tetragonal V₃IrPt₂ in #123 by r2SCAN (remark: metallic, and in good metals electrons carry most of the heat) → bulk over shear modulus 1.75, longitudinal sound speed 5.36 km/s, transverse sound speed 3.05 km/s, mean sound speed 3.39 km/s, Debye temperature 419 K, minimum lattice thermal conductivity 1.1 W/(m K)
hexagonal MgRhP in #189 by r2SCAN (remark: metallic, and in good metals electrons carry most of the heat) → bulk over shear modulus 2.16, longitudinal sound speed 6.36 km/s, transverse sound speed 3.40 km/s, mean sound speed 3.80 km/s, Debye temperature 464 K, minimum lattice thermal conductivity 1.2 W/(m K)